Formula, System, Method, Remark, Result
CH3C(O)CHC(O)CH3(a) + O(a) → CH₃C(O)CHC(CH₂)O(a) + OH(a) on the Ni(111) slab, acac: acetylacetonate, optB88-vdW//rev-vdW-DF2, the same calculation in rev-vdW-DF2 missed its lab check; no saddle was found on the path, peak energy of the proposed reaction pathway with respect to the separately adsorbed reactants 0.96 eV
AlBr₂* on Mo(111), -, rev-vdW-DF2, "some starts fell apart, so it may be short-lived", shortest adsorbate-to-substrate Al–Mo bond distance 2.66 Å; shortest adsorbate-to-substrate Br–Mo bond distance 2.60 Å; longest Al-Br bond length in the adsorbate 2.59 Å